Simulation summary

Crystal & System & Theory & Energy relative to the unstrained cell [meV/atom] & Uniaxial stress, positive in tension [GPa] \\
\hline
tetragonal germanium oxide & ε_[110] = +1%, uniaxial & DFT (LDA) & 1.264 & 4.370 \\